compound  space group  method  density of states within about 0.2 eV of the Fermi level [states/eV per atom]  spin polarisation near the Fermi level [%]  largest spin moment on one atom [μB]
ScMnAsO  P4/nmm  r2SCAN+rVV10  0.502  25.19  3.362